When V2Mo6Cr (P-3m1, no. 164) is calculated with r²SCAN, the width of the hyperbolic frequency range is 0.00 eV and the mean imaginary part of the interband dielectric function from 800 to 2500 nm is 46.
When Tb2SnS5 (Pbam) is calculated with r²SCAN, the effective mass of electrons is 0.26 m_0.